Task: estimate the r²SCAN+rVV10+SOC result for Zn8S5Se3 [Pmm2].
Answer: theoretical largest gap near EF 1.997 eV and theoretical highest occupied to lowest unoccupied eigenvalue gap 1.997 eV

Task: estimate the HSE06+D3(BJ) result for a neutral Hf vacancy (site 3 of 4) in SnHf4S7Se3 [P3m1] (calculated in a cell of 45 atoms).
Answer: theoretical largest gap near EF 1.212 eV and theoretical highest occupied to lowest unoccupied eigenvalue gap 1.212 eV

Q: What does PBE0 give for a neutral Se vacancy (site 4 of 6) in Mo3WSe6Te2 [Pm] (calculated in a cell of 24 atoms)?
A: The theoretical largest gap near EF is 1.084 eV and the theoretical highest occupied to lowest unoccupied eigenvalue gap is 1.084 eV.

Task: estimate the PBEsol result for a neutral Hf interstitial in MgHfO3 [R-3] (40-atom cell).
Answer: theoretical largest gap near EF 3.853 eV and theoretical highest occupied to lowest unoccupied eigenvalue gap 0.000 eV

Q: What does HSE06 give for Ga6P5As [P31m]?
A: The theoretical largest gap near EF is 2.000 eV and the theoretical highest occupied to lowest unoccupied eigenvalue gap is 2.000 eV.

Q: What does HSE06 give for a substitutional Ru impurity at the Pt site in pyrite-type platinum dinitride (substituted fraction x = 1/8) (remark: doubtful: the run may have ended in a false, metastable or unconverged electronic or spin state)?
A: The theoretical largest gap near EF is 1.169 eV, the theoretical highest occupied to lowest unoccupied eigenvalue gap is 0.000 eV, the total magnetization of the cell is 0.250 μ_B and the largest atomic spin magnetic moment is 0.020 μ_B.

Task: estimate the HSE06 result for a substitutional Cd impurity at the Na site (site 1 of 2) in sodium tetrathiotantalate (Na3TaS4) [I-42m] (substituted fraction x = 1/15).
Answer: theoretical largest gap near EF 2.690 eV, total magnetization of the cell 1 μ_B and largest atomic spin magnetic moment 0.174 μ_B

Q: What does HISS give for Fe substituting for Ni in NiBiF5 [C2/c] (1 in 4) (remark: not the ground state; doubtful)?
A: The theoretical largest gap near EF is 4.501 eV.

Q: What does MS1 give for Ge substituting for Si in SrCu2SiS4 [I-42m] (1 in 4)?
A: The theoretical largest gap near EF is 1.411 eV and the theoretical highest occupied to lowest unoccupied eigenvalue gap is 1.411 eV.
Experimentally, undoped SrCu2SiS4 (trigonal) has a band gap of 3.04 eV.

Q: What does r²SCANh give for Pd substituting for Ge in GeSe2 [I-42d] (1 in 16) (remark: doubtful)?
A: The theoretical largest gap near EF is 0.886 eV.
In the lab, undoped GeSe2 (amorphous) shows an optical gap of 2.18 eV (298 K, Tauc gap).

Q: What does HISS give for a substitutional P impurity at the S site (6-fold site) in Au2KRbS2 [Amm2] (substituted fraction x = 1/8) (remark: doubtful)?
A: The theoretical largest gap near EF is 1.664 eV.

Q: What does B1WC give for a substitutional C impurity at the N site in zinc titanium nitride (ZnTiN2) [I-42d] (substituted fraction x = 1/16)?
A: The theoretical largest gap near EF is 1.327 eV, the theoretical highest occupied to lowest unoccupied eigenvalue gap is 1.327 eV, the total magnetization of the cell is 1 μ_B and the largest atomic spin magnetic moment is 0.284 μ_B.

Q: What does PBEsol give for a neutral Cl interstitial in vacancy-ordered double perovskite Rb2ZrCl6 [Fm-3m] (36-atom cell)?
A: The theoretical largest gap near EF is 2.311 eV and the theoretical highest occupied to lowest unoccupied eigenvalue gap is 0.413 eV.

Task: estimate the GW (G0W0@r²SCAN) result for ZnBa3N2O [P4/mmm].
Answer: theoretical largest gap near EF 0.759 eV and theoretical highest occupied to lowest unoccupied eigenvalue gap 0.759 eV

Q: What does M06-2X give for Mg3Cd2HgTe6 [Cm]?
A: The theoretical largest gap near EF is 4.220 eV and the theoretical highest occupied to lowest unoccupied eigenvalue gap is 4.220 eV.

Q: What does HSE12s give for a neutral K vacancy in Be4KAs3 [P4/mmm] (calculated in a cell of 32 atoms)?
A: The theoretical largest gap near EF is 1.028 eV and the theoretical highest occupied to lowest unoccupied eigenvalue gap is 0.000 eV.